First-principles data

Q: What does r2SCAN give for YRu2CP (Cmcm)?
A: The average volume per atom is 14.6 Å³ per atom.

Q: What does PBEsol give for Cd3O2S (Cc)?
A: The average volume per atom is 18.5 Å³ per atom.